ZrTiO4 (space group P-4m2), at 2 GPa by PBE (remark: doubtful) → electron band mass 1.04 mₑ
Ga3Al2BN6 (space group Cm), at 2 GPa by PBEsol → electron band mass 0.28 mₑ
YGaN2 (space group R-3m) by LAK → electron band mass 0.45 mₑ
monoclinic ordered In0.25Al0.75P (space group Pm), at a pressure of 1 GPa by PBEsol → electron band mass 0.31 mₑ
AlB3N4 (space group Imm2), at 3 GPa by rev-vdW-DF2 (remark: doubtful) → electron band mass 1.77 mₑ
orthorhombic ordered W0.25Mo0.75Te2 (space group Pmm2) by LDA (remark: doubtful) → electron band mass 0.49 mₑ
hexagonal O6PbSrTi2 (space group P-6m2) by r²SCAN → electron band mass 0.92 mₑ
hexagonal Hf2N2S (space group P63/mmc) by PBE → electron band mass 0.44 mₑ
rhombohedral AgBrINa (space group R3m) by PBE → electron band mass 0.24 mₑ
LiInO2 (space group I41/amd), at 20 GPa by rSCAN → electron band mass 0.36 mₑ
monoclinic GeI6K2Sn (space group Pm) by PBEsol (remark: doubtful) → electron band mass 0.26 mₑ
tetragonal O4TaY (space group P-4m2) by MS2 (remark: doubtful) → electron band mass 0.70 mₑ
rhombohedral Cd5F5LiO3 (space group R3m) by PBE → electron band mass 0.26 mₑ
CdF2, 2D slab, in-plane εxx = εyy = +1% by LDA → electron band mass 0.54 mₑ
hexagonal N2SZr2 (space group P63/mmc), [1-100], [11-20] shear strain component = +0.75% by LDA → electron band mass 0.42 mₑ
rhombohedral F4LiSc (space group R-3m) by rev-vdW-DF2 (remark: doubtful) → electron band mass 7.94 mₑ